Ru(C$_{5}$H$_{5}$)(CO)$_{2}$I(s), P21/c molecular crystal, primitive cell of 4 formula units, disorder represented by an ordered model | r²SCAN+rVV10//rev-vdW-DF2 (remark: the same calculation in rev-vdW-DF2 missed its lab check on differences between like compounds; melting and decomposition are ignored) | log10 of the vapor pressure in Pa (25 °C) -2.3 | log10 of the vapor pressure in Pa (50 °C) -0.9 | log10 of the vapor pressure in Pa (100 °C) 1.3 | log10 of the vapor pressure in Pa (150 °C) 3.0 | sublimation temperature at a vapor pressure of 1 Torr 397 K
Ru(C$_{5}$H$_{5}$)$_{2}$(s), molecular solid crystallizing in Pnma with 4 formula units in the primitive cell | PBE0-D4//rev-vdW-DF2 (remark: the same calculation in rev-vdW-DF2 missed its lab check on differences between like compounds; melting and decomposition are ignored; this method overstates metal-organics' vapor pressures, on average over tenfold) | log10 of the vapor pressure in Pa (25 °C) 1.2 | log10 of the vapor pressure in Pa (75 °C) 3.1 | log10 of the vapor pressure in Pa (125 °C) 4.5 | sublimation temperature at a vapor pressure of 1 Torr 321 K
solid Rh(cod)(C5H5), hypothetical P21/c molecular crystal with 4 formula units in the primitive cell, packing taken from the Co analog | r²SCAN-D4//rev-vdW-DF2 (remark: the same calculation in rev-vdW-DF2 missed its lab check on differences between like compounds; melting and decomposition are ignored; this method overstates metal-organics' vapor pressures, on average over tenfold; a very soft mode may overstate the entropy and pressure) | log10 of the vapor pressure in Pa (25 °C) -0.1 | log10 of the vapor pressure in Pa (50 °C) 1.1 | log10 of the vapor pressure in Pa (100 °C) 3.1 | log10 of the vapor pressure in Pa (150 °C) 4.6 | sublimation temperature at a vapor pressure of 1 Torr 346 K
solid platinum acetylacetonate (Pt(acac)2), molecular crystal in the P$\bar{1}$ structure, primitive cell of 1 formula unit | r²SCAN+rVV10//rev-vdW-DF2 (remark: the same calculation in rev-vdW-DF2 missed its lab check on differences between like compounds; melting and decomposition are ignored) | log10 of the vapor pressure in Pa (25 °C) -6.7 | log10 of the vapor pressure in Pa (125 °C) -0.9 | log10 of the vapor pressure in Pa (175 °C) 1.1 | log10 of the vapor pressure in Pa (225 °C) 2.6 | sublimation temperature at a vapor pressure of 1 Torr 482 K